With r2SCAN + Landauer transport, we obtain for an O interstitial at the Σ3 (111)[1-10] symmetric tilt grain boundary of CsCl-type RuAl (6.49 at/nm² of solute) (remark: this method missed its lab check on pure metals' clean boundaries; the functionals differ widely on the added resistance; may not be converged) an impurity-induced excess boundary resistance (resistance × area) of 0.35 fΩ m², an area-normalized resistance of 1.85 fΩ m², an electron reflection coefficient R (mean) of 72.0 % and a Landauer conductance per unit cross-sectional area of 0.3888 ×10¹⁵ S/m². Calculations on MgCp2 adsorbed on bare W(110) (molecularly adsorbed at 0.88 per nm²) with rev-vdW-DF2 (remark: the same calculation in r2SCAN+rVV10 missed its lab check; partly dissociated, with a bond stretched by over 18%) yield an adsorption energy (negative if bound) of -2.64 eV. With GGA-PBEsol, we obtain for antipolar Pbca-Hf0.5Zr0.5O2 with 12.5% of the host cations replaced by erbium and 3.12% of the oxygen sites left vacant to compensate (zero stress, one Hf14Zr14Er4O62 special quasirandom structure (SQS)) (remark: not checked against measurements) an energy difference from the polar Pca2_1 phase, E − E(Pca2_1) of -0.7 meV per formula unit. With r2SCAN+rVV10, we obtain for the etch step *Hf + *NH2 + HBr(g) → *Hf-Br + NH3(g) (HBr turning NH2 into NH3) on aminated monoclinic HfO2(001), with 3.8 bridging NH2 and 3.8 bridging OH per nm² (1.06 nm² cell) (remark: not checked against measurements; a better way to the gas may need less; the surface is metastable, as it has a lower form) an energy of the desorbed gaseous product relative to its adsorbed state of 1.24 eV. With r²SCAN, we obtain for the vacancy-H pair (Vac_{O}–H_{i}) in ordered Hf0.5Zr0.5O2 (space group Pc) (polar orthorhombic phase, Hf and Zr in alternate (001) planes, charge -1, on the O site with 2 Hf at 2.13 to 2.25 Å and 2 Zr at 2.13 to 2.26 Å, atom: Zr with 1 H at 2.08 Å and 6 O at 2.13 to 2.26 Å, 2.0 Å from the defect) a ground-state Bader charge of Zr of 2.31 e and a Δq_Bader(Zr) relative to the pristine bulk of -0.36 e. Calculations on the reaction Ru(tmm)(CO)3 → Ru(tmm)(CO)2* + CO (Ru(tmm)(CO)3 = tricarbonyl(trimethylenemethane)ruthenium) at a full inhibitor layer of pyridine (bound by pyridine + H* → C5H6N*; 1.4 per nm²) on amorphous TiO2 with 4.1 OH per nm² (1.46 nm² cell) with ωB97M-V//r2SCAN+rVV10 (remark: not checked against measurements; an unconfirmed saddle; one patch of a glass that a learned potential made; the reference layer relaxed to a lower form) yield a transition-state energy referenced to the reactants at infinite separation of 0.80 eV and a transition-state energy relative to the adsorbed state of 1.59 eV. Calculations on an O atom (bonded to 2 Ga and 2 Zn; 3.54 Å from the defect) at interstitial H (charge +1; as a hydroxyl; nearest metals Zn at 2.5 Å, Zn at 2.5 Å, Zn at 2.5 Å, In at 2.6 Å and Zn at 3.1 Å) in a-InGaZnO (In:Ga:Zn = 1:3:6) with HSE06 on r2SCAN geometries (remark: such values missed their lab check; a learned potential made the glass) yield a ¹⁷O quadrupole coupling constant (C_Q) of -2.84 MHz. Calculations on a Zn atom (neighbours O at 1.97, 1.98 and 1.98 Å; nearest metal Zn at 2.79 Å; 1.88 Å from the defect) at an O vacancy (charge +1; the missing O was bonded to 4 Zn; nearest metals Zn at 1.9 Å, Zn at 1.9 Å, Zn at 2.0 Å, Zn at 2.1 Å and Zn at 3.5 Å) in amorphous In-Zn oxide (In:Zn = 1:5) with HSE06 on r2SCAN geometries (remark: not checked against measurements; a learned potential made the glass; it may ionize in a larger cell; the isotropic part lacks core polarization; this form is never the stable one in HSE06) yield a Fermi contact term a_iso for ⁶⁷Zn of 188 MHz, a ⁶⁷Zn hyperfine tensor eigenvalue closest to zero of 180 MHz, a ⁶⁷Zn hyperfine tensor eigenvalue of second-largest magnitude of 181 MHz and a principal value of A(⁶⁷Zn) with the largest magnitude of 202 MHz.